compound, symmetry, system, theory, "mean width of the phonons, as a share of their frequency, at 300 K by the Boltzmann equation in r2SCAN+U [%]", share of the lattice thermal conductivity that is tunnelling between modes at 300 K by the Boltzmann equation in r2SCAN+U [%]
CrGeRuO6, P42nm, temperature: 300, Boltzmann equation in r2SCAN+U, 0.86, 1.39
NiSnSi₂O₇, C2, temperature: 300, Boltzmann equation in r2SCAN+U, 3.00, 11.00